DFT results

The (101) surface of GeHLaNi in P4/nmm, No. 129 (spin-paired calculation) was studied in r2SCAN meta-GGA, where its surface energy equals 1.06 J/m2.

Within r2SCAN+rVV10, the (331) surface of ytterbium dodecaboride in Fm-3m, No. 225 is found to have a surface energy of 2.95 J/m2.

Within r2SCAN meta-GGA, the (110) surface of Cs2CeO3 in Cmc21 is found to have a surface energy of 0.27 J/m2.

Within r2SCAN meta-GGA, the (110) surface of La16SbSi11 in P-4, No. 81 is found to have a surface energy of 1.02 J/m2.

Within r2SCAN meta-GGA, the (02-21) surface of Cu17Y2 in R-3m, No. 166 is found to have a surface energy of 1.61 J/m2.

The (111) surface of antiperovskite Yb3SnO in Pm-3m was studied in r2SCAN+rVV10, where its surface energy equals 1.36 J/m2.

The (001) surface of SrPrScO4 in P212121 was studied in r2SCAN meta-GGA, where its surface energy equals 1.00 J/m2.

The (001) surface of As6CuGa7Te2 in P-4m2, No. 115 was studied in r2SCAN meta-GGA, where its surface energy equals 0.44 J/m2.

Within r2SCAN meta-GGA, the (114) surface of AgLiPd2 in I4/mmm, No. 139 is found to have a surface energy of 1.15 J/m2.

The (-132) surface of Mg8Hg3GeS12 in P1 was studied in r2SCAN meta-GGA, where its surface energy equals 0.47 J/m2.

Within r2SCAN+rVV10, the (101) surface of AsN9 in P21/c, No. 14 is found to have a surface energy of 0.20 J/m2.

Within r2SCAN meta-GGA, the (10-11) surface of Au2InAlO4 in P-3m1 is found to have a surface energy of 0.88 J/m2.